Calculated properties

AtIBr2 in Cmc21 (at 4 GPa) was studied in rVV10, where its longest distance from At to its first shell of neighbours equals 2.986 Å and its change in volume equals -16.21 %.